compound, space group, system, theory, remark, "E_b,p (classical, CC diagram, q = +1 before capture) [eV]", hole capture barrier from Marcus theory (initial charge state +1) [eV]
HfO2, Pca21, "Ti on Hf's site, net spin 2 μB at charge +2 and 1 μB at charge +1", HISS, "the same atoms are lower as another defect; such barriers missed their lab check, and real ones can be far lower", 0.05, 0.05